DFT results

## Au (Im-3m)
r2SCAN meta-GGA results
mean density of states in a window of roughly ±0.2 eV centred on E<sub>F</sub>: 0.273 states/eV per atom
average v<sub>F</sub>: 14.64 10⁵ m/s
elastic tensor component C<sub>11</sub>: 143.6 GPa
elastic tensor component C<sub>12</sub>: 153.2 GPa
elastic tensor component C<sub>44</sub>: 54.46 GPa

## AgCdSb (F-43m)
MS2 results
mean density of states in a window of roughly ±0.2 eV centred on E<sub>F</sub>: 0.295 states/eV per atom
average v<sub>F</sub>: 9.170 10⁵ m/s

## Pd<sub>2</sub>NiPtGe<sub>4</sub> (Pm), biaxial ε<sub>∥</sub> = -0.8%, (001) plane
DFT (PBEsol) results
mean density of states in a window of roughly ±0.2 eV centred on E<sub>F</sub>: 0.327 states/eV per atom
E(ε) − E(0): 1.316 meV atom⁻¹
average in-plane stress (tensile positive): -1.621 GPa

## TaW<sub>2</sub>CN<sub>2</sub> (P3m1)
DFT (PBE) results
mean density of states in a window of roughly ±0.2 eV centred on E<sub>F</sub>: 0.316 states/eV per atom

## Mn2SeTe (P-6m2), -0.8% biaxial strain in the (0001) plane
DFT (PBE) results
remark: doubtful
mean density of states in a window of roughly ±0.2 eV centred on E<sub>F</sub>: 0.102 states/eV per atom

## tetragonal perovskite CsAgF<sub>3</sub>, biaxial ε<sub>∥</sub> = +1.5%, (001) plane
DFT (PBE) results
mean density of states in a window of roughly ±0.2 eV centred on E<sub>F</sub>: 0.214 states/eV per atom
E(ε) − E(0): 0.263 meV atom⁻¹
average in-plane stress (tensile positive): 0.392 GPa

## molybdenum dioxide (P-3m1)
rev-vdW-DF2 results
mean density of states in a window of roughly ±0.2 eV centred on E<sub>F</sub>: 0.530 states/eV per atom
average v<sub>F</sub>: 3.231 10⁵ m/s
energy relative to the Fd-3m phase: -18.57 meV atom⁻¹

## Sr<sub>2</sub>NbTiO<sub>6</sub> (P4/mmm), +2.25% shear deformation between [110] and [001]
DFT (PBE) results
mean density of states in a window of roughly ±0.2 eV centred on E<sub>F</sub>: 0.183 states/eV per atom

## ZrRh (Pm-3m)
DFT-LDA results
mean density of states in a window of roughly ±0.2 eV centred on E<sub>F</sub>: 0.964 states/eV per atom
average v<sub>F</sub>: 5.426 10⁵ m/s

## Hf3Ti2N5 (I4/mmm)
DFT (PBEsol) results
mean density of states in a window of roughly ±0.2 eV centred on E<sub>F</sub>: 0.376 states/eV per atom

## Sn2Se3Te (P3m1), on the lattice of Mo2Se3Te
optB88-vdW results
mean density of states in a window of roughly ±0.2 eV centred on E<sub>F</sub>: 0.567 states/eV per atom

## ordered Nb<sub>0.5</sub>Ta<sub>0.5</sub>Al<sub>3</sub> (C2/m), biaxial ε<sub>∥</sub> = -2%, (001) plane
r2SCAN+rVV10 results
mean density of states in a window of roughly ±0.2 eV centred on E<sub>F</sub>: 0.118 states/eV per atom

## PtNi3 (C2/m)
DFT (PBEsol) results
mean density of states in a window of roughly ±0.2 eV centred on E<sub>F</sub>: 1.631 states/eV per atom
spin polarization near the Fermi level: -71.80 %
highest spin magnetic moment among all atomic sites: 0.702 μ_B

## MoReSe<sub>4</sub> (P-6m2)
DFT-LDA results
mean density of states in a window of roughly ±0.2 eV centred on E<sub>F</sub>: 0.618 states/eV per atom
spin polarization near the Fermi level: 4.62 %
highest spin magnetic moment among all atomic sites: 0.183 μ_B

## AuAgCu<sub>2</sub>In<sub>2</sub> (P-6m2)
DFT (PBE) results
mean density of states in a window of roughly ±0.2 eV centred on E<sub>F</sub>: 0.234 states/eV per atom

## GaAl<sub>2</sub>N<sub>2</sub>As (Imm2)
r2SCAN meta-GGA results
mean density of states in a window of roughly ±0.2 eV centred on E<sub>F</sub>: 0.052 states/eV per atom

## Ag<sub>3</sub>CuNi<sub>2</sub>Sn<sub>2</sub> (Pm), +1% uniaxial deformation along [001]
r2SCAN meta-GGA results
remark: doubtful: the average over energy may be far from the value at the Fermi level itself, and can even change the other way
mean density of states in a window of roughly ±0.2 eV centred on E<sub>F</sub>: 0.417 states/eV per atom

## Ga<sub>2</sub>AlAsSb<sub>2</sub> (I-4m2)
r2SCAN meta-GGA results
remark: doubtful: the k-mesh, or the interpolation on it, may be too coarse
mean density of states in a window of roughly ±0.2 eV centred on E<sub>F</sub>: 0.341 states/eV per atom

## H<sub>2</sub>CoO<sub>2</sub> (P-3m1), biaxial ε<sub>∥</sub> = -1.5%, (0001) plane
LDA+U results
remark: doubtful: the average over energy may be far from the value at the Fermi level itself, and can even change the other way
mean density of states in a window of roughly ±0.2 eV centred on E<sub>F</sub>: 0.862 states/eV per atom

## ordered PbGe<sub>0.5</sub>Si<sub>2.5</sub> (Cm), lattice parameters set to Sn<sub>2</sub>GeSi<sub>5</sub> values
DFT-LDA results
remark: doubtful
mean density of states in a window of roughly ±0.2 eV centred on E<sub>F</sub>: 0.087 states/eV per atom

## Ge<sub>7</sub>C (P3m1)
DFT (PBE) results
remark: doubtful: the k-mesh, or the interpolation on it, may be too coarse
mean density of states in a window of roughly ±0.2 eV centred on E<sub>F</sub>: 0.087 states/eV per atom

## niobium disulfide, nanosheet, lattice parameters set to NbSe<sub>2</sub> values
r2SCAN meta-GGA results
mean density of states in a window of roughly ±0.2 eV centred on E<sub>F</sub>: 1.021 states/eV per atom

## Co3Cu2 (P3m1)
AM05 results
mean density of states in a window of roughly ±0.2 eV centred on E<sub>F</sub>: 0.841 states/eV per atom
spin polarization near the Fermi level: -60.64 %
highest spin magnetic moment among all atomic sites: 1.731 μ_B

## TiHfCN (P4/mmm), biaxial ε<sub>∥</sub> = +1%, (001) plane
r2SCAN meta-GGA results
mean density of states in a window of roughly ±0.2 eV centred on E<sub>F</sub>: 0.299 states/eV per atom
average v<sub>F</sub>: 6.710 10⁵ m/s
E(ε) − E(0): 4.022 meV atom⁻¹
average in-plane stress (tensile positive): 5.699 GPa

## ScTaPb2Ge2 (C2)
MS2 results
mean density of states in a window of roughly ±0.2 eV centred on E<sub>F</sub>: 0.446 states/eV per atom

## ordered Sr<sub>0.5</sub>Ca<sub>0.5</sub>WS<sub>3</sub> (P4/mmm)
AM05 results
remark: doubtful
mean density of states in a window of roughly ±0.2 eV centred on E<sub>F</sub>: 0.319 states/eV per atom

## SbAgSn<sub>2</sub>Bi<sub>2</sub> (P-6m2)
SCAN results
remark: doubtful: the k-mesh, or the interpolation on it, may be too coarse
mean density of states in a window of roughly ±0.2 eV centred on E<sub>F</sub>: 0.464 states/eV per atom

## selenium (C2/m)
DFT (PBEsol) results
remark: doubtful: the k-mesh, or the interpolation on it, may be too coarse
mean density of states in a window of roughly ±0.2 eV centred on E<sub>F</sub>: 0.163 states/eV per atom
average v<sub>F</sub>: 6.225 10⁵ m/s

## PtNiAgCu<sub>5</sub> (Pmm2)
PW91 results
mean density of states in a window of roughly ±0.2 eV centred on E<sub>F</sub>: 0.463 states/eV per atom

## SnSeTe, sheet
DFT-LDA results
mean density of states in a window of roughly ±0.2 eV centred on E<sub>F</sub>: 0.392 states/eV per atom

## alpha-SnO (P4/nmm), -0.8% biaxial strain in the (100) plane
PBE+D3(BJ) results
mean density of states in a window of roughly ±0.2 eV centred on E<sub>F</sub>: 0.040 states/eV per atom
E(ε) − E(0): 0.387 meV atom⁻¹
average in-plane stress (tensile positive): -0.263 GPa

## Co<sub>6</sub>Pd (C2/m)
DFT (PBEsol) results
mean density of states in a window of roughly ±0.2 eV centred on E<sub>F</sub>: 1.059 states/eV per atom
spin polarization near the Fermi level: -72.95 %
highest spin magnetic moment among all atomic sites: 1.703 μ_B